Simulation summary

When a Ga atom (bonded to 4 O and 1 H; to 5 O without the defect; 1.81 Å from the defect) at an O vacancy with one H 2.6 Å away (charge -1; as H on metal; the missing O was bonded to 4 Ga; the metals nearest to the vacant site are Ga at 1.5 Å, Ga at 1.8 Å, Ga at 2.3 Å, Ga at 2.3 Å and Ga at 3.3 Å) in amorphous form of Ga2O3 is calculated with LAK on r2SCAN geometries (remark: such values missed their lab check; a learned potential made the glass; metals trap two of the electrons), the ⁷¹Ga quadrupole coupling constant (C_Q) is -13.1 MHz. We ran HSE06 on r2SCAN geometries on a Ga atom (bonded to 6 O at 1.88 to 2.20 Å) in amorphous In-Ga-O with In:Ga = 1:2 (quenched, defect-free, sample ID 7) (remark: such values missed their lab check; a learned potential made the glass) and found that its ⁷¹Ga quadrupole coupling constant (C_Q) is 15.2 MHz. We ran r²SCAN on a Ga atom (bonded to 4 O at 1.82 to 1.92 Å) (the 2nd highest in coupling of 3 such) in amorphous Ga-Zn-O with Ga:Zn = 5:1 (quenched, defect-free, sample ID 6) (remark: such values missed their lab check; a learned potential made the glass) and found that its ⁷¹Ga quadrupole coupling constant (C_Q) is -14.0 MHz and its asymmetry parameter of the nuclear quadrupole interaction is 0.69. We ran LAK on r2SCAN geometries on a Ga atom (neighbours O at 1.84, 1.86 and 1.94 Å; H at 1.58 Å; nearest metal Ga at 3.09 Å; 1.58 Å from the defect) at an O vacancy holding one H (charge +1; as H on metal; the missing O was bonded to 2 Ga and 1 Zn; nearest metals Ga at 1.7 Å, Ga at 2.2 Å, Zn at 2.7 Å, Ga at 2.9 Å and Ga at 3.5 Å) in amorphous In-Ga-Zn oxide (In:Ga:Zn = 1:4:1) (remark: such values missed their lab check; a learned potential made the glass; the sign means little, as η is near 1) and found that its ⁷¹Ga quadrupole coupling constant (C_Q) is -21.0 MHz and its asymmetry parameter of the nuclear quadrupole interaction is 0.96. We ran HSE06 on r2SCAN geometries on a Ga atom (bonded to 5 O at 1.88 to 2.01 Å) in amorphous Ga-Zn-O with Ga:Zn = 2:1 (quenched, defect-free, sample ID 4) (remark: such values missed their lab check; a learned potential made the glass) and found that its ⁷¹Ga quadrupole coupling constant (C_Q) is 15.6 MHz. We ran HSE06 on r2SCAN geometries on a Ga atom (bonded to 4 O at 1.82 to 1.87 Å) (the 2nd highest in coupling of 3 such) in amorphous In-Ga-O with In:Ga = 1:5 (quenched, defect-free, sample ID 4) (remark: such values missed their lab check; a learned potential made the glass) and found that its ⁷¹Ga quadrupole coupling constant (C_Q) is 16.9 MHz.